Computed values

Task: estimate the HSE06 (partly with r²SCAN force constants) + T-matrix and Boltzmann transport result for a vacancy on Al's site in AlSb (aluminum antimonide) (1×10²⁰ cm⁻³ of defects in the -3 charge state, neglecting phonon-carrier scattering) (remark: the same calculation in r2SCAN missed its lab check on dopants that give free carriers; the defect's scattering is probably a little low; the change in the bonds probably reaches beyond the atoms calculated; from a small supercell, whose images affect the defect strongly; a lower structure may have been missed; this charge state may not be the stable one).
Answer: mean defect scattering rate of 0.5 THz phonons 0.20 ns⁻¹, mean defect scattering rate of 1 THz phonons 4.5 ns⁻¹, mean defect scattering rate of 1.5 THz phonons 47 ns⁻¹, mean defect scattering rate of 2 THz phonons 91 ns⁻¹ and mean defect scattering rate of 3 THz phonons 73 ns⁻¹